First-principles data

At the r2SCAN meta-GGA level, rhombohedral Na2Mg3Br8 (space group R-3m) shows a B_0 of 23 GPa.
According to r2SCAN meta-GGA, La2MnTiO6 (space group P21/c) has a B_0 of 160 GPa.
At the r²SCAN+D4 level, YO(NO3) (space group Pcca) shows a B_0 of 57 GPa.
At the r2SCAN meta-GGA level, V8Co (space group I4/mmm) shows a B_0 of 190 GPa.
At the r2SCAN meta-GGA level, tetragonal PrNi2Si2 (space group I4/mmm) shows a B_0 of 132 GPa.
At the r2SCAN meta-GGA level, orthorhombic Mg3Ir5B2 (space group Pbam) shows a B_0 of 169 GPa.
At the GGA-PBEsol level, tetragonal Fe2Al3 (space group I4/mmm) shows a B_0 of 166 GPa.
According to r²SCAN+U, orthorhombic Li2MnGeO4 (space group Pmn21) has a B_0 of 88 GPa.
According to r2SCAN meta-GGA, tetragonal TmRu2Si2 (space group I4/mmm) has a B_0 of 169 GPa.
According to r2SCAN meta-GGA, Pt2GeBi3 (space group Pm) has a B_0 of 95 GPa.
At the r²SCAN+rVV10 level, Td-niobium iridium tetratelluride (space group Pmn21) shows a B_0 of 40 GPa.
According to r2SCAN meta-GGA, TaCo3Ga2 (space group P-3m1) has a B_0 of 204 GPa.
According to r2SCAN meta-GGA, MgNi4O6 (space group Cmcm) has a B_0 of 197 GPa.
According to r2SCAN meta-GGA, cubic Ca6VO8 (space group Fm-3m) has a B_0 of 116 GPa.
According to r2SCAN meta-GGA, orthorhombic Sc5Rh2Ga5 (space group Immm) has a B_0 of 106 GPa.
At the r²SCAN+rVV10 level, Zr4CuO2 (space group Cmcm) shows a B_0 of 177 GPa.